DFT results

At the r2SCAN+SOC level, Y3ScPt4Ag4 (Cm) (under uniaxial strain of +3.6% in the [100] direction) shows a density of electronic states g(E) within roughly 0.4 eV on either side of the Fermi level of 0.437 states/eV per atom.
According to GGA-PBEsol, Ba3Sr3Pb2SbGe3 (C2) has a density of electronic states g(E) within roughly 0.4 eV on either side of the Fermi level of 0.544 states/eV per atom, an arithmetic mean of the Voigt and Reuss shear moduli of 20.56 GPa, a Hill-averaged Young's modulus of 51.15 GPa, a Poisson's ratio (Hill) of 0.244, a vL (polycrystal) of 3.204 km/s and a shear sound speed (polycrystalline) of 1.864 km/s.
According to WC, CoPd2 (Cmcm) (up-down-up-down spin configuration) has a density of electronic states g(E) within roughly 0.4 eV on either side of the Fermi level of 1.720 states/eV per atom, a largest single-site spin moment (m_max) of 1.875 μ_B and an E − E(parallel-spin start) of 282.0 meV per Co atom.
According to HSE, AgAu2Al3In (Amm2) (using the AgCu2Al3In cell parameters) has a density of electronic states g(E) within roughly 0.4 eV on either side of the Fermi level of 0.313 states/eV per atom.
At the r²SCAN level, Ti4Mn3Fe (I4/mmm) (+1.6% uniaxial strain along [001], other dimensions held) shows a density of electronic states g(E) within roughly 0.4 eV on either side of the Fermi level of 1.116 states/eV per atom, an elastic strain energy of 3.448 meV/atom and a uniaxial stress (tension positive) of 5.454 GPa.
According to HSE12, Ba5SrLa2Cd8 (I4/mmm) (on the lattice of Ba5SrLa2In8) has a density of electronic states g(E) within roughly 0.4 eV on either side of the Fermi level of 0.702 states/eV per atom.
According to HSE, Fe2Co7Pd3 (Cm) has a density of electronic states g(E) within roughly 0.4 eV on either side of the Fermi level of 0.327 states/eV per atom, a spin polarisation in the vicinity of the Fermi level of -34.60 % and a largest single-site spin moment (m_max) of 3.388 μ_B.
According to DFT-LDA, HfTi2Se6 (P-31m) (P-31m order with 67% unlike pairs) has a density of electronic states g(E) within roughly 0.4 eV on either side of the Fermi level of 0.365 states/eV per atom.
At the vdW-DF-cx level, Ta3WSeTe7 (R3m) shows a density of electronic states g(E) within roughly 0.4 eV on either side of the Fermi level of 0.579 states/eV per atom.
At the HSE level, Ti5Mo3C2N2 (C2) shows a density of electronic states g(E) within roughly 0.4 eV on either side of the Fermi level of 0.413 states/eV per atom.
At the LAK level, TaNbAl6 (Cmmm) shows a density of electronic states g(E) within roughly 0.4 eV on either side of the Fermi level of 0.145 states/eV per atom.
According to MS2, ordered Sn0.5Ge0.5Pb5 (P3m1) has a density of electronic states g(E) within roughly 0.4 eV on either side of the Fermi level of 0.273 states/eV per atom.
According to HSE06+D3(BJ), NbSn2PtSe8 (P2/m) (remark: doubtful: the run may have ended in a false, metastable or unconverged electronic or spin state) has a density of electronic states g(E) within roughly 0.4 eV on either side of the Fermi level of 0.160 states/eV per atom.
According to GGA-PBEsol, Zr6CN5 (C2/m) (-1% uniaxial strain along [010]) has a density of electronic states g(E) within roughly 0.4 eV on either side of the Fermi level of 0.283 states/eV per atom, an elastic strain energy of 1.562 meV/atom and a uniaxial stress (tension positive) of -3.997 GPa.
At the SCAN+rVV10 level, Au3Ga (R3) shows a density of electronic states g(E) within roughly 0.4 eV on either side of the Fermi level of 0.226 states/eV per atom.
At the LAK level, SnMo3S6Te2 (P3m1) shows a density of electronic states g(E) within roughly 0.4 eV on either side of the Fermi level of 0.099 states/eV per atom.